Ga2AlNAs2 (Cm) by SOGGA11 → E_form -0.31 eV atom⁻¹
Ti4AlN2S (P-6m2) by PBEsol → E_form -1.52 eV atom⁻¹